Calculated properties

Formula, Case, Functional, Remark, Result
atomic Cl adsorbed on Si-terminated tetragonal MoSi2(112) precovered with 3.6 (Cp) per nm², in-plane cell area 1.65 nm², rev-vdW-DF2, the search may have missed a lower arrangement of the layer, minimum adsorbate–surface Cl–Si distance 2.14 angstrom
atomic Cl on mixed-terminated (Co/Si) CoSi(100) precovered with 3.4 CO species per nm², in-plane cell area 1.17 nm², rev-vdW-DF2, -, minimum adsorbate–surface Cl–Si distance 2.21 angstrom; minimum adsorbate–surface Cl–Co distance 2.42 angstrom